Computed values

Task: estimate the HSE06 result for LaRuPdSi2(100) (I-4m2, tetragonal) (slab thickness = 10.3 Å).
Answer: density of electronic states g(E) within roughly 0.2 eV on either side of the Fermi level 0.294 states/eV per atom

Task: estimate the HSE12 result for Nb3Ru (Cmcm, orthorhombic).
Answer: density of electronic states g(E) within roughly 0.2 eV on either side of the Fermi level 0.402 states/eV per atom

Q: What does HSE06 give for Y2ZnIn (Fm-3m, cubic)?
A: The density of electronic states g(E) within roughly 0.2 eV on either side of the Fermi level is 0.507 states/eV per atom and the mean Fermi velocity ⟨vF⟩ is 4.647 10⁵ m/s.

Q: What does PBEsol give for a (100) film of Ca2Au2Al (about 15 Å thick (on the ordered crystal's own axes), with Cu for the outermost Au)?
A: The density of electronic states g(E) within roughly 0.2 eV on either side of the Fermi level is 0.529 states/eV per atom.

Q: What does rev-vdW-DF2 give for Hf2ZrTiN4 (R-3m)?
A: The density of electronic states g(E) within roughly 0.2 eV on either side of the Fermi level is 0.338 states/eV per atom.

Task: estimate the r²SCAN+D3(BJ)-ATM result for Cu5In (P-62m, hexagonal).
Answer: density of electronic states g(E) within roughly 0.2 eV on either side of the Fermi level 0.283 states/eV per atom

Task: estimate the HSE06 result for the (11-20) surface of Ti2PtNiAl2 (P-6m2) (6.5 Å film).
Answer: density of electronic states g(E) within roughly 0.2 eV on either side of the Fermi level 0.780 states/eV per atom

Q: What does PBEsol give for Rh3Cu (R-3m, rhombohedral)?
A: The density of electronic states g(E) within roughly 0.2 eV on either side of the Fermi level is 1.123 states/eV per atom and the mean Fermi velocity ⟨vF⟩ is 4.363 10⁵ m/s.

Q: What does HSE06 give for HfIn2(010) (Cmmm, orthorhombic) (slab thickness = 13.5 Å)?
A: The density of electronic states g(E) within roughly 0.2 eV on either side of the Fermi level is 0.302 states/eV per atom.

Task: estimate the r2SCAN result for the (10-10) surface of Mg3IrGa3Ge2 (P-62m) (5.9 Å film).
Answer: density of electronic states g(E) within roughly 0.2 eV on either side of the Fermi level 0.393 states/eV per atom

Task: estimate the HSE06 result for RhPt (I41/amd, tetragonal).
Answer: density of electronic states g(E) within roughly 0.2 eV on either side of the Fermi level 1.128 states/eV per atom and mean Fermi velocity ⟨vF⟩ 4.732 10⁵ m/s

Q: What does PBEsol give for Cu2Al(10-10) (P-3m1, trigonal) (slab thickness = 3.6 Å)?
A: The density of electronic states g(E) within roughly 0.2 eV on either side of the Fermi level is 0.614 states/eV per atom.